Simulation summary

With r²SCAN, we obtain for Cu3GeS4 in I-42m (on the lattice of Ag3GeS4) (remark: doubtful) an intrinsic resistivity at 300 K of 125.5 uOhm cm.
With r²SCAN, we obtain for Ta2HfB6 in P6/mmm (on the lattice of Ta2NbB6) an intrinsic resistivity at 300 K of 7.4 uOhm cm.
Calculations on NbTa3CN3 in P3m1, no. 156 with GGA-PBEsol yield an intrinsic resistivity at 300 K of 21.2 uOhm cm.
With r²SCAN, we obtain for Mo2Ru4AgAl in R-3m, no. 166 (remark: doubtful) an intrinsic resistivity at 300 K of 54.7 uOhm cm.
With GGA-PBEsol, we obtain for LaRh2P2 in I4/mmm, no. 139 an intrinsic resistivity at 300 K of 63.8 uOhm cm.
Calculations on CuGaZn in P4/nmm, no. 129 with r²SCAN yield an intrinsic resistivity at 300 K of 6.5 uOhm cm.
With r²SCAN, we obtain for ScPd5Si in P4/mmm, no. 123 an intrinsic resistivity at 300 K of 6.8 uOhm cm.
Calculations on rutile IrO2 (-2.4% (110) biaxial strain) with r²SCAN yield an intrinsic resistivity at 300 K of 8.5 uOhm cm. Experiment gives unstrained IrO2 (rutile, P42/mnm) a resistivity of 49 μΩ cm (300 K).
Calculations on TaTi2MoCo2 in Fmm2, no. 42 with r²SCAN yield an intrinsic resistivity at 300 K of 106.5 uOhm cm.
Calculations on Ta2Nb3CN4 in P3m1, no. 156 (same cell size and shape as Ta2W3CN4) with GGA-PBEsol yield an intrinsic resistivity at 300 K of 19.0 uOhm cm.
Calculations on Ta2WNbC2 in Pm with r²SCAN yield an intrinsic resistivity at 300 K of 18.1 uOhm cm.
Calculations on BaSrNi2Si2 in P4mm, no. 99 (same cell size and shape as BaCaNi2Si2) with GGA-PBEsol yield an intrinsic resistivity at 300 K of 40.4 uOhm cm.
Calculations on SrRhGeSi2 in I4mm, no. 107 with r²SCAN yield an intrinsic resistivity at 300 K of 36.9 uOhm cm.
With GGA-PBEsol, we obtain for Hf3PtAl3Si2 in P-62m, no. 189 an intrinsic resistivity at 300 K of 135.5 uOhm cm.
With GGA-PBEsol, we obtain for Cu2PdZn4 in I4/mmm, no. 139 an intrinsic resistivity at 300 K of 10.8 uOhm cm.
Calculations on Zr2TiSi6 in C222, no. 21 with r²SCAN yield an intrinsic resistivity at 300 K of 21.5 uOhm cm.
With r²SCAN, we obtain for Zr6C5 in C2/m (on the lattice of Ti6C5) an intrinsic resistivity at 300 K of 11.6 uOhm cm.
Calculations on HfIr2Cu in I4/mmm with GGA-PBEsol yield an intrinsic resistivity at 300 K of 23.8 uOhm cm.
Calculations on PtCu3 in Cmmm, no. 65 (same cell size and shape as PtPd3) with r²SCAN yield an intrinsic resistivity at 300 K of 9.3 uOhm cm. Experimentally, unstrained PtCu3 (Fm-3m) has a resistivity of 1.8 μΩ cm (298 K, disordered, phonon part only).
With r²SCAN, we obtain for VMo3Ga2C2 in P3m1 an intrinsic resistivity at 300 K of 39.9 uOhm cm.
Calculations on Ta3Mo5 in P4mm, no. 99 with GGA-PBEsol yield an intrinsic resistivity at 300 K of 6.0 uOhm cm.
With r²SCAN, we obtain for TiNb2RuN2 in Imm2 (on the lattice of TiMo2RuN2) an intrinsic resistivity at 300 K of 46.3 uOhm cm.
With GGA-PBEsol, we obtain for Zr4C3N in P4/mmm, no. 123 an intrinsic resistivity at 300 K of 18.7 uOhm cm.
With r²SCAN, we obtain for MgY2S3 in P-3m1, no. 164 an intrinsic resistivity at 300 K of 57.4 uOhm cm.
With r²SCAN, we obtain for Ti2CuSn in P4/mmm an intrinsic resistivity at 300 K of 24.0 uOhm cm.
Calculations on IrAl in P3m1, no. 156 with r²SCAN yield an intrinsic resistivity at 300 K of 20.4 uOhm cm.
Calculations on MoWAl in I4mm, no. 107 with r²SCAN yield an intrinsic resistivity at 300 K of 48.2 uOhm cm.
Calculations on LuRuZn2 in I4/mmm, no. 139 with GGA-PBEsol yield an intrinsic resistivity at 300 K of 14.0 uOhm cm.
With r²SCAN, we obtain for ScPdAg in I4mm, no. 107 (same cell size and shape as ScAuAg) an intrinsic resistivity at 300 K of 16.3 uOhm cm.
With GGA-PBEsol, we obtain for CaIrGaSi in R3m an intrinsic resistivity at 300 K of 22.2 uOhm cm.
Calculations on fcc Ca in Fm-3m (-1.5% uniaxial strain along [111]) with r²SCAN yield an intrinsic resistivity at 300 K of 6.2 uOhm cm. When unstrained Ca (FCC, Fm-3m) is measured, the resistivity is 3.4 μΩ cm (298 K).
With GGA-PBEsol, we obtain for HfZrCSb in P6_3mc, no. 186 an intrinsic resistivity at 300 K of 20.6 uOhm cm.